Simulation summary

compound & symmetry & case & functional & remark & result \\
\hline
gaseous B(O)Me & - & name: methyloxoboron & PBE0-D3(BJ)//ωB97X-D3(BJ) & not checked against measurements & ionization energy without geometry relaxation 12.41 eV; adiabatic IE 11.92 eV \\
zincblende InP & F-43m, No. 216 & sulfur incorporated on the phosphorus sublattice (S$_{\mathrm{P}}$), charge state +1, free-carrier scattering neglected, defect concentration 1 × 10²⁰ cm⁻³ & r2SCAN + T-matrix and Boltzmann transport & this method missed its lab check on dopants that give free carriers; the defect's scattering is probably a little low & mode-averaged phonon-defect scattering rate at ν = 0.5 THz 0.0034 ns⁻¹; mode-averaged phonon-defect scattering rate at ν = 1 THz 0.11 ns⁻¹; mode-averaged phonon-defect scattering rate at ν = 1.5 THz 2.6 ns⁻¹; mode-averaged phonon-defect scattering rate at ν = 2 THz 12 ns⁻¹; mode-averaged phonon-defect scattering rate at ν = 3 THz 3.6 ns⁻¹ \\